Calculated properties

With r2SCAN, we obtain for Zn3Ag2Sr2 (C2/m) a bulk modulus B0 of 38 GPa.

Calculations on Fe2(HPO3)F2 (Pnma) with r2SCAN+U yield a bulk modulus B0 of 77 GPa.